Calculated properties

monoclinic WSnO5 (Pm)
functional: GGA-PBE
theoretical VBM–CBM gap: 0.65 eV

trigonal MoSeTe (P3m1), 2D sheet, layer count 2
functional: rVV10
remark: doubtful
electron affinity χ: 3.63 eV

Al2B4PN5 (C222)
functional: GGA-PBEsol
theoretical largest Eg near the Fermi energy: 1.829 eV
theoretical occupied-unoccupied gap: 1.829 eV

α-Ga2O3(0001) (R-3c), 9.0 Å slab
functional: r²SCAN
ionisation energy: 7.03 eV

PbS, (001) surface slab, t ≈ 12 Å, outermost Pb atoms replaced with Hg
functional: rev-vdW-DF2
work function Φ: 5.65 eV

CrAsS4, 2D sheet
functional: GGA-PBEsol
remark: not the ground state
work function Φ: 5.71 eV

orthorhombic SnSiO4 (Cmmm), point defect Bi_Sn, in-plane biaxial strain of +1%, (001)-oriented ({001} in the tetragonal setting), 1 of 4 sites doped
functional: vdW-DF-cx
remark: doubtful
total spin moment ms of the cell: 0.236 μ_B
maximum atom-resolved spin moment: 0.048 μ_B

cuprostibite (Cu2Sb), (001) slab, 18.5 Å slab
functional: WC
mean density of states in a window of roughly ±0.2 eV centred on EF: 0.342 states/eV per atom